First-principles data

methyl-functionalized amorphous SiO₂ (model of SiOCH) with 2.8 Si-CH₃/nm² and 1.4 OH/nm², bis(ethylcyclopentadienyl)ruthenium adsorbed on a full inhibitor layer of hexamethyldisilazane (bound by SiMe3(NHSiMe3) + H* → SiC3H9* + SiC3H11N; 0.7 per nm²), A = 1.45 nm² per cell by r2SCAN+rVV10 (remark: one patch of a glass that a learned potential made; the slab may have a lower form) => shortest distance from the molecule's H to the surface's O 2.51 Å, height of the precursor's Ru above the undisturbed layer's top heavy atom 0.0 Å, net Bader charge of the adsorbed molecule 0.01 e